Within vdW-DF3-opt2, La2Pd2SiAs in #187 is found to have a density of states within about 0.2 eV of the Fermi level of 0.543 states/eV per atom.
Within DD-RSH-CAM, CaReF6 in #166 (same cell size and shape as SrReF6) is found to have a computed band gap of 9.04 eV.